Simulation summary

Calculations on InGaAl4Sb4As2 in Cm with PBEsol yield a formation energy of -0.16 eV/atom.

With AM05, we obtain for CaGa2Sn in Pnma (remark: doubtful: it includes the strain energy of another functional's geometry) a formation energy of -0.37 eV/atom.

With HSE06, we obtain for Mo3PtSeS3Te4 in R3m (remark: doubtful: it includes the strain energy of another functional's geometry) a formation energy of -0.50 eV/atom.

Calculations on Sc4FeGa in C2/c with r2SCAN yield a formation energy of -0.22 eV/atom.

Calculations on CaSe2O5 in C2/c with r2SCAN yield a formation energy of -1.56 eV/atom.

With PBEsol, we obtain for SrCaNi3 in P3m1 a formation energy of -0.08 eV/atom.

Calculations on ScHfTi2Sb2 in I4mm with HSE06 (remark: doubtful: it includes the strain energy of another functional's geometry) yield a formation energy of -0.71 eV/atom.

With SevenNet-l3i5+D3(BJ) (machine-learned potential), we obtain for Ga6AlN7 in I-4m2 a formation energy of -0.74 eV/atom.

Calculations on Sr4CuAg3Zn2 in Cm with r2SCAN yield a formation energy of -0.21 eV/atom.

In the lab, Zr2Si (I4/mcm) shows a formation enthalpy of -210 kJ/mol (298 K). Calculations on Zr2Si in I4/mmm with r2SCAN+rVV10 yield a formation energy of -0.75 eV/atom.

With PBEsol, we obtain for K2NiCl5 in I4mm a formation energy of -1.31 eV/atom.

With HSE06, we obtain for Nb4CrFeB4 in P4/m (remark: doubtful: it includes the strain energy of another functional's geometry) a formation energy of -0.65 eV/atom.

With TM, we obtain for ScZrRh2 in Fm-3m (remark: doubtful: it includes the strain energy of another functional's geometry) a formation energy of -0.85 eV/atom.

Calculations on BaSr5N3H3 in P31m with HSE06 yield a formation energy of -0.56 eV/atom.

Calculations on TiTaAl4 in Cmcm with HSE06 (remark: doubtful: it includes the strain energy of another functional's geometry) yield a formation energy of -0.40 eV/atom.

With MS2, we obtain for Be4FeSi in F-43m (remark: doubtful: it includes the strain energy of another functional's geometry) a formation energy of -0.14 eV/atom.

Calculations on Zr5Ti3Se8 in Cm with r2SCAN yield a formation energy of -1.38 eV/atom.

With HSE06, we obtain for La3Zn2Al in P4/mmm (remark: doubtful: it includes the strain energy of another functional's geometry) a formation energy of -0.37 eV/atom.

With HSE06, we obtain for Cd4HgS3Se2 in Imm2 a formation energy of -0.64 eV/atom.

Calculations on Mg4SnSb in P4/mmm with r2SCAN yield a formation energy of -0.25 eV/atom.

With r2SCAN, we obtain for Mg8ScPt6 in R-3 a formation energy of -0.81 eV/atom.

Calculations on Y2NiGe in P21/m with PBEsol yield a formation energy of -0.72 eV/atom.

Calculations on Ag2Nb2Se5S in Amm2 with PET-OMAD-S (machine-learned potential) yield a formation energy of -0.59 eV/atom.

Calculations on Ca2MgZnN in P4/mmm with LDA yield a formation energy of -0.58 eV/atom.

Calculations on Pd3Ni7 in P-6m2 with HSE06 (remark: doubtful) yield a formation energy of -0.07 eV/atom.

Experimentally, TaB2 (hexagonal, P6/mmm) has a formation enthalpy of -209.2 kJ/mol (298 K). Calculations on TaB2 in I41/amd with r2SCAN yield a formation energy of -0.67 eV/atom.

Calculations on MgHgZn2TeSe3 in P1 with HSE06 yield a formation energy of -0.79 eV/atom.

With SCAN+rVV10, we obtain for Sr2MgSb2 in Cmc21 (remark: doubtful: it includes the strain energy of another functional's geometry) a formation energy of -1.03 eV/atom.

Calculations on Sn2SiGe2 in Cm with PBEsol yield a formation energy of 0.08 eV/atom.

With PBEsol, we obtain for MgZn3SSe3 in Cm a formation energy of -0.84 eV/atom.

With LDA, we obtain for Ba2SiTeS3 in Cc (remark: doubtful: it includes the strain energy of another functional's geometry) a formation energy of -1.54 eV/atom.

Calculations on Hf3Zr3C2P2 in Cm with r2SCAN-L (remark: doubtful: it includes the strain energy of another functional's geometry) yield a formation energy of -1.11 eV/atom.